| formula | space group | method | elastic constant (C11) [GPa] | elastic constant (C12) [GPa] | elastic constant (C13) [GPa] | elastic constant (C33) [GPa] | elastic constant (C44) [GPa] |
|---|---|---|---|---|---|---|---|
| Nb4SnB2P | P-6m2 | r2SCAN | 298 | 106 | 128 | 319 | 150 |